{"formula": "amorphous HfO2 with 6.7 F per nm²", "case": "MoO2Cl2 adsorbed on a full inhibitor layer of butanethiol (bound by BuSH + F* → C4H9S* + HF; 4.2 per nm²), less one molecule per cell,, 1.19 nm² cell, gas at 10 Pa", "xc": "transition-state theory on HSE06-D3(BJ)//r2SCAN+rVV10", "remark": "not checked against measurements; one patch of a glass that a learned potential made; the slab has a lower form; with estimated vibrations", "log10(equilibrium coverage) of the molecularly adsorbed species at 400 °C, as a fraction of sites and with reactions neglected": -6.1}
{"formula": "clean TiN(100)", "case": "reaction Mo(CO)6 → Mo(CO)5* + CO* at a full inhibitor layer of trimethoxy(propyl)silane (bound by Si(nPr)(OMe)3 → SiC5H13O2* + CH3O*; 1.7 per nm²), 1.78 nm² supercell, gas pressure 10 Pa", "xc": "transition-state theory on optB88-vdW//r2SCAN+rVV10", "remark": "not checked against measurements; an unconfirmed saddle; the product can fall back, so it assumes a further step that takes 1 s; with estimated vibrations", "log10(r_net / s⁻¹) per site at 150 °C, competing reactions neglected": -9.4, "log10(r_net / s⁻¹) per site at 250 °C, competing reactions neglected": -10.6, "log10(r_net / s⁻¹) per site at 350 °C, competing reactions neglected": -11.4}
{"formula": "pristine Ru(0001)", "case": "reaction HfCl4 → HfCl3* + Cl* at a full inhibitor layer of acetone (bound by acetone → C3H5O* + ½ H2; 4.4 per nm²), less one molecule per cell,, lateral cell area: 1.57 nm²", "xc": "optB88-vdW//r2SCAN+rVV10", "remark": "not checked against measurements; the inhibitors move aside, over an unknown barrier", "reaction energy from the separated reactants to the adsorbed products [eV]": -1.38}
{"formula": "methylated amorphous SiO2 (a model of SiOCH), with 2.8 Si-CH3 and 1.4 OH per nm², carrying the product of O-H* + CoCp2 → O-Co(C5H5)* + CpH", "case": "reaction Co(C5H5)* + H2 → CoH(C5H5)* + H* (with that H on an atom that held the fragment), 1.45 nm² cell", "xc": "ωB97M-V//r2SCAN+rVV10", "remark": "not checked against measurements; a spin crossing wasn't calculated; one patch of a glass that a learned potential made; the precursor's own reaction is doubtful; the slab may have a lower form", "transition-state energy relative to the adsorbed state [eV]": 0.80, "E_TS − E(separated reactants) [eV]": 1.01}
{"formula": "pristine W(110)", "case": "reaction C6H5S* + H2 → PhSH + H* at a full inhibitor layer of benzenethiol (bound by PhSH → C6H5S* + ½ H2; 2.0 per nm²), lateral cell area: 1.48 nm²", "xc": "RPBE//r2SCAN+rVV10", "remark": "r2SCAN+rVV10 missed its lab check on layers' densities and losses", "reaction energy from the separated reactants to the adsorbed products [eV]": 1.17, "ΔE_rxn (separated reactants → separated products) [eV]": 1.61, "E_des of the gaseous product [eV]": 0.44}